HSE06 (relaxed in HSE06) gives substitutional F on the O site in amorphous Ga-Zn-O (Ga:Zn = 5:1) (at an O site with original Ga–O bond lengths of 1.79, 1.88 and 1.91 Å, E$_F$ at the CBM, referenced to ½F$_2$ and ½O$_2$) (remark: a learned potential made the glass; not checked against measurements; one site in one model; it settled at another place or with other bonds) an energy of formation for charge state +1 of 0.52 eV.